Computed values

Formula; System; Functional; Remark; Result
bare Mo(110) slab; "surface Mo atom (bonded to 10 Mo, and to Cl and In of the adsorbate; 0.1 Å above the adsorbate-free surface's top heavy atom) beside reacted InCl3 (split into In (on Mo) and 3 × Cl (on Mo)), coverage 0.89 per nm²"; r2SCAN ΔSCF on r2SCAN+rVV10 geometries; "its lab check passed, but had no case like this; other products may be lower"; "Fermi-referenced Mo 3d5/2 XPS binding energy calibrated to a single measured peak 227.78 eV; Mo 3d5/2 binding energy shift relative to the substrate peak -0.12 eV; initial-state contribution to the substrate-referenced molybdenum 3d5/2 binding-energy shift 0.01 eV; Mo 3d5/2 core-level shift from the substrate line (final-state part only) -0.13 eV"
gas-phase dissociation SbH2(iPr)⁻ → SbH2⁻ + iPr; -; ωB97M-V//ωB97X-D3(BJ); "not checked against measurements; the ion is at best metastable"; dissociation energy (T = 0 K) 0.11 eV